Calculated properties

- H/Si(110) surface, H-covered everywhere but the reaction site, reaction SiH3CH3(g) → SiH2CH3* + H* (dissociative adsorption) at two bonded surface atoms (bare Si and bare Si), surface cell area 1.25 nm²: rev-vdW-DF2//r2SCAN+rVV10 (remark: r2SCAN+rVV10 missed its lab check on barriers) ΔE‡ (from the adsorbed state) 0.42 eV, relative energy of the transition state (zero = separated reactants) -0.04 eV, barrier for the reverse reaction 2.13 eV, E_a,overall (largest energy increase from any state to a later one) 0.42 eV
- bare W(110), reaction PhPO3H2 → C6H6O3P* + H* (by C-H scission; PhPO3H2 = phenylphosphonic acid), 1.13 nm² cell: RPBE//r2SCAN+rVV10 (remark: r2SCAN+rVV10 missed its lab check on barriers) barrier height measured from the adsorbed state 0.94 eV, ΔE_TS (vs. separated reactants) -0.68 eV
- fluorinated ZnO(10-10) in the wurtzite structure, 11.9×10¹⁴ F/cm², ligand transfer F* + SiBr4 → Br* + SiFBr3, which hands Br to a top Zn atom (originally bonded to 4 F and 1 O), surface unit cell of 1.34 nm²: rev-vdW-DF2//r2SCAN+rVV10 (remark: r2SCAN+rVV10 missed its lab check on barriers; the surface is metastable, as it has a lower form) barrier height measured from the adsorbed state 0.44 eV, apparent activation barrier relative to the separated reactants 0.03 eV, reverse barrier from the adsorbed products 1.56 eV, overall barrier height with desorption, max(E_j − E_i) for state j after state i 0.44 eV
- OH- and NH-terminated β-Si3N4(0001) (6.0 OH/nm², 6.0 NH/nm²), reaction O-H* + Ru(cymene)(chd) → O-Ru(cymene)(chd·H)* (Ru(cymene)(chd) = (1,3-cyclohexadiene)(p-cymene)ruthenium), 1.50 nm² surface unit cell: HSE06-D3(BJ)//r2SCAN+rVV10 (remark: r2SCAN+rVV10 missed its lab check on barriers; a lower path may exist; the slab has a lower form) barrier height measured from the adsorbed state 1.59 eV, ΔE_TS (vs. separated reactants) 0.67 eV